Calculated properties

compound, symmetry, system, method, remark, result
full-Heusler Ba2AuSb, -, "(110)-oriented surface, 11.5 Å thick layer", GW (G₀W₀@PBEsol), -, calculated band gap 1.1 eV
tetragonal ZrPt4Au4, "I4/mmm, no. 139", -, r2SCAN-L, doubtful: it includes the strain energy of another functional's geometry, energy of formation -0.3 eV per atom
trigonal PbAl2ZrO6, "P-3m1, no. 164", "(11-20)-oriented surface, 6.9 Å thick layer", HSE06 hybrid DFT, -, mean distance to the nearest neighbour 1.886 Å; distance between the film's outermost nuclei 5.442 Å; shortest distance between two atoms 1.691 Å
tetragonal Ti3CoZn2, "P4/mmm, no. 123", "Ni_Co center, 1 of 4 replaced", revTPSS, -, spin polarisation near the Fermi level 16.12 %; largest spin moment on one atom 1.159 μB